DFT results

SiO2 α-quartz (0001) surface with 9.7 geminal SiOH per square nanometre after addition of 2.8 HCl per square nanometre, one impact of a neutral 50 eV Ar atom, incident along the normal, on a line that passes 1.88 Å from Cl 2.1 Å above the top and 0.48 Å from H 0.6 Å above the top, slab at 0 K; r2SCAN molecular dynamics (remark: the total energy wasn't well conserved; one trajectory, not a mean); peak recoil kinetic energy of any single Si atom in the slab: 3.68 eV; peak recoil kinetic energy of any single O atom in the slab: 17.68 eV; peak recoil kinetic energy of any single H atom in the slab: 4.44 eV; peak recoil kinetic energy of any single Cl atom in the slab: 2.61 eV